DFT results

formula; system; theory; mean Z*_⊥(O), perpendicular to c [e]; mean Z*_33 of O (3 ∥ c) [e]
wz-Al0.75Sc0.25N with O impurities on 6.25% of anion lattice sites, compensated by vacancies on 2.08% of cation lattice sites; (0001) film, +2% epitaxial strain, one Al35Sc12N45O3 SQS supercell; r2SCAN+rVV10; -2.06; -2.89